formula	space group	case	theory	remark	result
tetragonal AlNaSi	P4/nmm, No. 129	zinc incorporated on the silicon sublattice, 1-in-8 replacement	BLYP	doubtful: it includes the strain energy of another functional's geometry	substitutional energy 0.57 eV
cubic AlNi<sub>2</sub>Mg	Fm-3m, No. 225	neutral interstitial carbon atom, periodic cell with 32 atoms	HSE06 hybrid DFT	-	electronic density of states near the Fermi level (within about 0.4 eV) 0.318 states/eV per atom
rhombohedral TlSbO<sub>3</sub>	R-3, No. 148	neutral vacancy on the oxygen sublattice, 30-atom host supercell, chemical potentials taken from the elemental phases	SevenNet-l3i5 (machine-learned potential)	-	formation energy E<sub>f</sub> 3.41 eV
SnNiSc	-	slab model of the (100) surface, ~10 Å thick	r2SCAN meta-GGA	-	vacuum work function 4.43 eV